DFT results

crystal & space group & method & result \\
\hline
Ca$_2$Sn$_3$Te$_5$ & I4/mmm, tetragonal & r2SCAN+rVV10 & calculated bandgap 0.57 eV \\
Li$_2$B$_3$N$_3$I$_2$ & P321, trigonal & r2SCAN & electronic part of the relative permittivity at the r²SCAN level 3.30 \\
PaIn$_3$ & Pm-3m, cubic & r2SCAN & V/N 25.1 Å^3/atom \\
RbScO$_2$ & P6$_3$/mmc, hexagonal & r2SCAN+rVV10 & net spin moment 0.00 μB/atom \\
Sr$_7$W$_4$O$_{19}$ & C2, monoclinic & DD-r2SCANH with spin-orbit coupling & DD-r²SCANH E$_g$(min. direct) − E$_g$(fundamental) 0.00 eV \\
Li2CuZn3 & P-3m1 & PBEsol, quasi-harmonic to first order & mean linear thermal expansivity at 300 K calculated with the PBEsol functional 27.1 ×10⁻⁶ K⁻¹; average Grüneisen parameter at 300 K (PBEsol) 1.87; PBEsol thermal pressure coefficient at 300 K 5.38 MPa/K \\
RhAsO & Pca2$_1$, orthorhombic & PBE & calculated direct band gap 1.33 eV \\
Mg3In2O6 & C2/m & HSE06 & net spin moment 0.00 μB/atom \\
Ti$_4$C$_3$N & Pm-3m, cubic & PBEsol & square-wire resistivity ρ (w = 8 nm, T = 300 K) 24.7 micro-ohm cm \\
Cs$_3$Mn$_2$GeCl$_9$ & P6$_3$/mmc, hexagonal & r2SCAN+rVV10 & effective hole mass m$_h$* along the direction of largest mass 4.85 m0; energy separation between the highest and second-highest valence bands at the VBM k-point 0.07 eV; closest approach in energy of the next band to the lowest conduction band in the vicinity of the CBM 0.00 eV; minimum energy spacing between the highest and second-highest valence bands near the band edge 0.00 eV; absolute CBM offset between spin channels 0.00 eV; abs(E$_v$↑ − E$_v$↓) 0.00 eV \\
Hg$_2$AuSbF$_6$ & P-31m, trigonal & r2SCAN+rVV10, for the best-conducting or the mean polarisation & lowest plasmon energy for the most conductive or the average polarisation 3.37 eV \\
Tl$_2$MgSiSe$_4$ & I-42m, tetragonal & r2SCAN+rVV10 & theoretical density 6.15 g/cc; decomposition energy ΔE$_d$ (compound minus competing phases) -1 meV atom⁻¹; atomization energy per atom 3.55 eV atom⁻¹ \\